First-principles data

tetragonal InSn (P4/mmm) | HSE06 (remark: doubtful: it includes the strain energy of another functional's geometry) | formation energy per atom: 0.08 eV per atom
CdAsSe3 (R-3) | HSE06+D3(BJ) | V/N: 24.4 Å3/atom
trigonal CaNi2AgZn2 (P-3m1) | LDA | V/N: 15.6 Å3/atom
rhombohedral ZrOs (R-3m) | r2SCAN | calculated band gap: 0.00 eV; vs expt.: ZrOs (Pm-3m): band gap 0 eV (a metal, no gap)